Computed values

* CrPd4 (I4/m), (001) surface, 5.8 Å film: r²SCAN+rVV10 (remark: not the ground state) density of states within about 0.2 eV of the Fermi energy 1.164 states/eV per atom, degree of spin polarisation around EF 64.44 %, highest spin magnetic moment among all atomic sites 3.717 μB
* NiTeS2 (R-3m), (11-20) surface, 5.1 Å film: r2SCAN density of states within about 0.2 eV of the Fermi energy 0.552 states/eV per atom
* Ba3Sr, (001) film, about 14 Å thick ({110} on the underlying cubic axes): PBEsol density of states within about 0.2 eV of the Fermi energy 1.329 states/eV per atom
* V2Mo3Cr4 (P-3m1, no. 164), (10-10) slab, thickness t = 3.6 Å: LDA density of states within about 0.2 eV of the Fermi energy 1.271 states/eV per atom
* ScHf2N3 (P-3m1, no. 164): PBEsol density of states within about 0.2 eV of the Fermi energy 0.249 states/eV per atom
* MgY2Sc (P4/mmm, no. 123), (110) slab, thickness t = 12.4 Å: LDA density of states within about 0.2 eV of the Fermi energy 1.837 states/eV per atom
* Mg3RhAg2 (P-3m1, no. 164), (10-10) slab, thickness t = 11.8 Å: BLYP density of states within about 0.2 eV of the Fermi energy 0.391 states/eV per atom
* Ti2PtAl3 (Cmmm, no. 65): r2SCAN density of states within about 0.2 eV of the Fermi energy 0.613 states/eV per atom
* Ru2Al3 (I4/mmm, no. 139), (101) slab, thickness t = 9.0 Å: BLYP density of states within about 0.2 eV of the Fermi energy 0.430 states/eV per atom
* WPt3Cu2 (P4/mmm, no. 123), (110) slab, thickness t = 5.9 Å: MS-PBEl density of states within about 0.2 eV of the Fermi energy 0.729 states/eV per atom
* NiSi, (001) film, about 8 Å thick, with Pd for the outermost Ni: r2SCAN density of states within about 0.2 eV of the Fermi energy 0.395 states/eV per atom
* ZrAu (P4/mmm, no. 123), (101) slab, thickness t = 9.8 Å: r2SCAN density of states within about 0.2 eV of the Fermi energy 1.162 states/eV per atom
* Sc3GaO (P6_3/mmc, no. 194), (10-10) slab, thickness t = 5.3 Å: r²SCAN+rVV10 (remark: doubtful) density of states within about 0.2 eV of the Fermi energy 0.637 states/eV per atom
* Y2Cu6Al (P-3m1, no. 164), (11-20) slab, thickness t = 10.7 Å: r²SCAN+SOC density of states within about 0.2 eV of the Fermi energy 0.554 states/eV per atom
* Nb2WTiC4 (R3m, no. 160): PBEsol density of states within about 0.2 eV of the Fermi energy 0.349 states/eV per atom, modulus of rigidity (Hill average) 214.3 GPa, aggregate Young's modulus Y (VRH) 526.5 GPa, elastic tensor component C11 599.5 GPa, elastic tensor component C12 166.2 GPa, elastic tensor component C13 205.1 GPa
* Zr4NiGa (P4/mcc), (101) surface, 6.1 Å film: r²SCAN+rVV10 density of states within about 0.2 eV of the Fermi energy 1.149 states/eV per atom